Computed values

DFT-r2SCAN predicts that Ruddlesden-Popper Ru2Ca3O7 has an electronic density of states at the Fermi level N(E_F) of 0.30 per eV per atom. DFT-r2SCAN gives MgAg7In2Sn2 (I4/mmm) an electronic density of states at the Fermi level N(E_F) of 0.34 per eV per atom. DFT-r2SCAN gives Cu3V2Sb4 (P63/mmc, #194) an electronic density of states at the Fermi level N(E_F) of 0.28 per eV per atom. DFT-r2SCAN predicts that Sn2Ti5As2 (Cmce, #64) has an electronic density of states at the Fermi level N(E_F) of 0.41 per eV per atom. DFT-r2SCAN predicts that GaZn4Y5 (P4/mmm, #123) has an electronic density of states at the Fermi level N(E_F) of 0.82 per eV per atom. DFT-r2SCAN predicts that Al3Ba10Ge7 (P63/mcm, #193) has an electronic density of states at the Fermi level N(E_F) of 0.25 per eV per atom. r2SCAN+rVV10 predicts that BaSb2As (C2/m, #12) has an electronic density of states at the Fermi level N(E_F) of 0.14 per eV per atom. DFT-r2SCAN predicts that Hf3GaN2 (P63/mmc, #194) has an electronic density of states at the Fermi level N(E_F) of 0.36 per eV per atom.